Crystal & Case & Functional & Remark & Mean bond angle at the anions that join octahedra [degrees] & Largest deviation of a cell angle from 90° [degrees] \\
\hline
perovskite CaTiO3 with 2 Nb for Ti and 1 Ca vacancy in 8 formula units & lowest arrangement found, stress-free, space group P1, pseudocubic axes a ≤ b ≤ c & r²SCAN+rVV10 & not checked against measurements; the perovskite cell's tilts and polarity may come from its cation order & 154.1 & 1.1 \\